With HSE06, we obtain for Ta 4f7/2 in M-type lutetium tantalate a VBM-referenced binding energy (BE) of 22.60 eV.
With r²SCAN, we obtain for V2Cr2MgS8 (Imm2, orthorhombic) (for T = 300 K) a phonon thermal conductivity along the a axis of 1.8 W m-1 K-1, a lattice thermal conductivity along the b axis of 1.5 W m-1 K-1 and a c-axis lattice thermal conductivity of 1.4 W m-1 K-1.